Calculated properties

SnGe6Se3Te4 (Cm) was studied in LDA, where its computed HOMO-LUMO energy gap ΔE_HL equals 0.200 eV.
B substituting for Si (next to 2 Ge and 2 Si) in SnGe3Si6 (I-4m2) (1 in 30) was studied in GFN1-xTB (tight binding), where its computed HOMO-LUMO energy gap ΔE_HL equals 0.000 eV.